Computed values

With RPBE on r2SCAN geometries, we obtain for Os on Ru's site in Ru (space group P63/mmc) (remark: not checked against measurements) a heat of solution of Os from bulk osmium of -0.03 eV.
With r2SCAN+rVV10 on rescaled r2SCAN geometries, we obtain for an I interstitial (I_i) in Pt (platinum) (space group Fm-3m) (ground-state site, I source: HI, by-product: H2) (remark: not checked against measurements; run without spin, though r2SCAN would give the crystal moments; the small cell strains the interstitial, raising its energy) a dissolution energy neglecting zero-point vibrations of 7.54 eV and an energy of solution corrected for zero-point vibrations using r2SCAN frequencies of 7.57 eV.
With RPBE on r2SCAN geometries, we obtain for a Sn-for-Ir substitution (SnIr) in IrO2 (iridium(IV) oxide) (space group P42/mnm) (rich limits from the elemental reference phases or the onset of spontaneous vacancy formation, neglecting secondary compound phases) (remark: not checked against measurements) a solution energy of Sn under Ir-rich conditions, relative to bulk Sn of -1.96 eV and a solution energy of Sn under O-rich conditions, relative to bulk Sn of -3.79 eV.
With PBEsol on r2SCAN geometries, we obtain for a Ca-for-Mo substitution (CaMo) in MoP (molybdenum monophosphide) (space group P-6m2) (rich limits from the elemental reference phases or the onset of spontaneous vacancy formation, neglecting secondary compound phases) (remark: not checked against measurements) a solution energy of Ca under Mo-rich conditions, relative to bulk Ca of 1.68 eV and a solution energy of Ca under P-rich conditions, relative to bulk Ca of 0.15 eV.
Calculations on a Zr-for-Al substitution (ZrAl) in OsAl intermetallic (space group Pm-3m) with r2SCAN (remark: not checked against measurements) yield a Zr impurity formation energy, referenced to bulk Zr and bulk Al of -0.08 eV.
With optB86b-vdW on r2SCAN geometries, we obtain for a Mg interstitial (Mg_i) in Ta4N3 (tantalum nitride) (space group I4/mmm) (vacancy-ordered B1 superstructure) (remark: not checked against measurements) a heat of solution of Mg from bulk magnesium of 7.63 eV.
Calculations on the V_N–I complex in TaN (tantalum(III) nitride) (space group P-6m2) (6 Ta and 8 N around the I atom, energy to form the vacancy counted, I2 gas as the I source, removed N placed in a pure N reservoir) with RPBE on rescaled r2SCAN geometries (remark: not checked against measurements; the small cell strains the trapped impurity, raising its energy) yield a dissolution energy neglecting zero-point vibrations of 11.91 eV and an energy of solution corrected for zero-point vibrations using r2SCAN frequencies of 11.96 eV.
With optB86b-vdW on r2SCAN geometries, we obtain for an In interstitial (In_i) in NiSi2 (nickel disilicide) (space group Fm-3m) (remark: not checked against measurements; it pushes an atom of Si off its site) a heat of solution of In from bulk indium of 4.63 eV.